Calculated properties

r2SCAN+rVV10 predicts that hexagonal AuCN (P6mm) (at 300 kelvin) has a median free path (heat carriers) of 28 nm, a median speed (heat carriers) of 6.9 km/s and a median lifetime (heat carriers) of 3.4 ps. r2SCAN predicts that Cs2RbF3 (I4/mmm) has a mean on site force constant (Cs) of 39 N/m, a mean on site force constant (Rb) of 31 N/m and a mean on site force constant (F) of 29 N/m. r2SCAN and r2SCAN+rVV10 predicts that monoclinic Ca2Se4SnSr (P2/m) has a highest polar longitudinal frequency of 251 cm-1. r2SCAN+rVV10 gives orthorhombic Au2BaSe4Si (I222) (at 300 kelvin) a frequency below which heat is carried (50%) of 26 cm-1 and a frequency below which heat is carried (90%) of 71 cm-1.